Calculated properties

compound	symmetry	functional	result
Sr2HfPd3Sb4	P-4m2	r²SCAN	Hf 5d orbital occupancy per atom 3.1; occupied Hf 5d band centre relative to EF -2.55 eV; Pd 4d orbital occupancy per atom 9.4; occupied Pd 4d band centre relative to EF -3.38 eV; Sb 5s orbital occupancy per atom 1.6; occupied Sb 5s band centre relative to EF -9.98 eV
Ba8Ag2In3	Cmmm, No. 65	r²SCAN	V/N 44.8 Å^3/atom
Ti4CoIn3	P4/mmm, No. 123	r²SCAN	In 5p orbital occupancy per atom 2.5; occupied In 5p band centre relative to EF -3.15 eV
Rb2CuTe2	C2/m	r2SCAN+rVV10	electric field gradient Vzz at Cu 3.04 ×10²¹ V/m²; η of the EFG at Cu 0.15; Cu quadrupolar coupling constant CQ (absolute value) 16.2 MHz; highest zero-field quadrupole resonance frequency of the Cu nuclei 8.11 MHz
Sr2CoTiO6	P4/mmm, No. 123	r2SCAN+U	site-resolved magnetic moment (Co) 2.52 Bohr magnetons
V2WAl	P4/mmm	r²SCAN	electric field gradient Vzz at V -4.43 ×10²¹ V/m²; η of the EFG at V 0.08; V quadrupolar coupling constant CQ (absolute value) 5.57 MHz; highest zero-field quadrupole resonance frequency of the V nuclei 1.19 MHz; electric field gradient Vzz at W -10.1 ×10²¹ V/m²; η of the EFG at W 0.00
La5Ru2Bi	I4/mcm, No. 140	r²SCAN	absorptive part ε2 of the interband dielectric function averaged from 800 to 2500 nm 30
Zr2Mn3Ru	Cmcm	r²SCAN	shortest Mn–Mn bond length 2.52 Å; Mn–Ru nearest-neighbor distance 2.60 Å; Zr–Ru nearest-neighbor distance 2.99 Å
AgPH2S4	P1, No. 1	r²SCAN	E_above_hull 17 meV/atom; cohesive energy Ec 3.05 eV per atom; mass density 2.73 g/cm^3
AgW6Te6	C2/m, No. 12	r2SCAN+rVV10	V/N 25.4 Å^3/atom
Cs4KPu3Cl12	Im-3m	r2SCAN+U	magnitude of the Pu spin magnetic moment with spin-orbit coupling 5.03 Bohr magnetons; net spin magnetic moment including spin–orbit interaction 16.59 μB per formula unit
K2Fe(TeO4)2·2H2O	P-1, No. 2	r2SCAN+U	K 3p orbital occupancy per atom 6.0; potassium 3p band centre (filled states only, valence band top at zero) -12.57 eV; Fe 3d orbital occupancy per atom 6.1; iron 3d band centre (filled states only, valence band top at zero) -3.16 eV; H 1s orbital occupancy per atom 0.3; hydrogen 1s band centre (filled states only, valence band top at zero) -8.34 eV
RuAl5	I4/mcm, No. 140	r²SCAN	Ru 4d orbital occupancy per atom 7.7; occupied Ru 4d band centre relative to EF -2.68 eV; Al 3p orbital occupancy per atom 2.0; occupied Al 3p band centre relative to EF -3.59 eV
Cs2CeW3O12	R-3m	r²SCAN	⟨q_Bader⟩(Cs) 0.92 e; ⟨q_Bader⟩(Ce) 2.44 e; ⟨q_Bader⟩(W) 3.19 e; ⟨q_Bader⟩(O) -1.16 e
Mg8InGa2	C2/m	r²SCAN	C44 21.5 GPa; C55 13.1 GPa; C66 20.3 GPa; C15 -6.1 GPa; C25 4.4 GPa; C35 -2.8 GPa
YSc2Ni9	R-3m, No. 166	r²SCAN	incompressibility 161 GPa
ScHf4NbSi4	P4/m, No. 83	r²SCAN	ΔEf -0.82 eV per atom
CsRb2TlBr4	P2/m, No. 10	r2SCAN+rVV10	energy spacing of the two uppermost valence bands 0.44 eV
BaZnGa3	I-4m2, No. 119	r²SCAN	imaginary part of the dielectric constant due to interband transitions at 3 eV 17; imaginary part of the dielectric constant due to interband transitions at 5 eV 5.8
CuSeO3 (cupric selenite)	C2/m, No. 12	HSE	computed direct gap Eg^dir 3.37 eV
NpOCl2	Immm, No. 71	r2SCAN+rVV10 shifted to the HSE06 gap	direct absorption onset at α = 1 μm⁻¹ 3.66 eV; computed absorption onset energy minus bandgap 0.19 eV; direct absorption onset at α = 10 μm⁻¹ 3.82 eV; direct-transition absorption coefficient α(589 nm) 0.00 per μm; theoretical maximum power conversion efficiency of a 0.5 μm thick solar cell from direct absorption 0.6 %
C26H24N2O4	P-1, No. 2	r2SCAN+rVV10 shifted to the HSE06 gap	direct absorption onset at α = 1 μm⁻¹ 4.75 eV; computed absorption onset energy minus bandgap 0.12 eV; direct absorption onset at α = 10 μm⁻¹ 4.92 eV; direct-transition absorption coefficient α(589 nm) 0.00 per μm; theoretical maximum power conversion efficiency of a 0.5 μm thick solar cell from direct absorption 0.0 %
Y12In3Al	P4/mmm, No. 123	r²SCAN	mean Y Bader volume 23.7 Å³; mean In Bader volume 44.2 Å³; mean Al Bader volume 41.5 Å³
Cu2VO5	Pnnm, No. 58	r²SCAN	band-gap shift per unit pressure 3.2 meV/GPa; computed hydrostatic deformation potential of the gap (dE_g/dlnV) -0.22 eV; computed volume deformation potential of the minimum direct band gap -0.32 eV; log-log slope of magnetic moment versus volume 0.70; hydrostatic bulk modulus 69.8 GPa